With r²SCAN, we obtain for Zr4Os2C (space group Fd-3m) a bare intraband plasma frequency ħω_p of 1.95 eV, a lowest plasmon energy of 20.45 eV, a plasmonic FOM (−Re ε/Im ε) at 633 nm of 0.07, an α_s (opaque sample) of 40 %, a daylight transmittance of a 10 nm film of 19 % and an avg. Im ε_inter for λ from 800 to 2500 nm of 49.

Calculations on IrPd4Pt4 (space group I4/mmm, No. 139) with r²SCAN yield a bare intraband plasma frequency ħω_p of 6.03 eV, a smallest eigenvalue of the unscreened plasma frequency tensor of 5.90 eV, a plasmonic FOM (−Re ε/Im ε) at 633 nm of 1.0, an α_s (opaque sample) of 21 %, a daylight transmittance of a 10 nm film of 17 % and a hyperbolic window width of 0.00 eV.

Calculations on Ta3WMo8 (space group Immm, No. 71) with r²SCAN yield a bare intraband plasma frequency ħω_p of 6.41 eV, a smallest eigenvalue of the unscreened plasma frequency tensor of 6.18 eV, a lowest plasmon energy of 10.83 eV, a plasmonic FOM (−Re ε/Im ε) at 633 nm of 0.02, an α_s (opaque sample) of 35 % and a daylight transmittance of a 10 nm film of 17 %.

Calculations on Sc2PdZn3 (space group Fmmm, No. 69) with r²SCAN yield a bare intraband plasma frequency ħω_p of 4.26 eV, a smallest eigenvalue of the unscreened plasma frequency tensor of 3.50 eV, a lowest plasmon energy of 7.18 eV, a plasmonic FOM (−Re ε/Im ε) at 633 nm of 0.77, an α_s (opaque sample) of 36 % and a daylight transmittance of a 10 nm film of 37 %.

Calculations on LaYAu (space group P4/nmm) with r²SCAN yield a bare intraband plasma frequency ħω_p of 3.60 eV, a smallest eigenvalue of the unscreened plasma frequency tensor of 3.24 eV, a lowest plasmon energy of 11.43 eV, a plasmonic FOM (−Re ε/Im ε) at 633 nm of 0.18, an α_s (opaque sample) of 45 % and a daylight transmittance of a 10 nm film of 27 %.

Calculations on BaCu2Ga (space group P63/mmc) with r²SCAN yield a bare intraband plasma frequency ħω_p of 5.10 eV, a smallest eigenvalue of the unscreened plasma frequency tensor of 2.10 eV, a lowest plasmon energy of 3.04 eV, an extent of the optically clear region above the plasmon energy of 0.00 eV, a plasmonic FOM (−Re ε/Im ε) at 633 nm of 0.45 and an α_s (opaque sample) of 39 %.

Calculations on KCePdSe3 (space group P21/m, No. 11) with r2SCAN+rVV10 yield a bare intraband plasma frequency ħω_p of 1.36 eV, a smallest eigenvalue of the unscreened plasma frequency tensor of 0.18 eV, a lowest plasmon energy of 12.59 eV, an interband threshold energy E_ib of 0.31 eV, an α_s (opaque sample) of 73 % and a daylight transmittance of a 10 nm film of 57 %.

Calculations on YRhP (space group I41md, No. 109) with r²SCAN yield a bare intraband plasma frequency ħω_p of 3.73 eV, a smallest eigenvalue of the unscreened plasma frequency tensor of 2.94 eV, a lowest plasmon energy of 16.85 eV, a plasmonic FOM (−Re ε/Im ε) at 633 nm of 0.03, an α_s (opaque sample) of 46 % and a daylight transmittance of a 10 nm film of 28 %.